Simulation summary

PBE gives an isolated sheet of Bi₂Te₂S (+3.6% uniaxial strain along the shortest lattice vector) an ionization potential (IP) of 5.5 eV.
LDA gives InGa₃Al₂P₆ in P4̄m2, no. 115 a harmonic mean of the directional hole effective masses of 0.248 m_0.
PBEsol+D3 predicts that Rb₄KNaAu₂O₂ in P4/mmm, no. 123 (-3% biaxial strain parallel to (001)) has an E_strain of 9.589 meV atom⁻¹ and a mean in-plane stress σ∥ (positive = tensile) of -1.941 GPa.
PBE predicts that In₅PAs₄ in R3m, no. 160 (remark: doubtful: it includes the strain energy of another functional's geometry) has an enthalpy of formation of -0.2 eV per atom.